vdW-DF3-opt2 run on Ni4Zn3Al in I4/mmm finished: N(E) within ~0.2 eV of EF = 0.361 states/eV per atom
WC run on LiRhIn2 in Fm-3m finished: N(E) within ~0.2 eV of EF = 0.373 states/eV per atom, ⟨vF⟩ = 8.960 10⁵ m/s
DFT-r2SCAN run on InSbO3 in Pna2_1 finished: volume = 18 Å3/atom
DFT-r2SCAN run on AuGaS2 in Cc finished: formation enthalpy = -0.5 eV atom⁻¹